| Formula | Symmetry | Case | Functional | Strongest Raman line between 150 and 450 cm⁻¹ in HSE06 [cm⁻¹] | Scattering efficiency of the strongest Raman line between 150 and 450 cm⁻¹ in HSE06 [10⁻⁹ per cm and steradian] | Scattering efficiency of all the Raman lines between 150 and 450 cm⁻¹, longitudinal ones aside, in HSE06 [10⁻⁹ per cm and steradian] | Share of the strongest Raman line between 150 and 450 cm⁻¹ in the spectrum's area, in HSE06 [%] | Highest vibration at Γ, without the longitudinal shift, in HSE06 [cm⁻¹] |
|---|---|---|---|---|---|---|---|---|
| triclinic Sb$_2$Br$_5$Cl | P1, no. 1 | window: 150 450 | HSE06+D3 | 185 | 6166.2 | 10928.4 | 40 | 359 |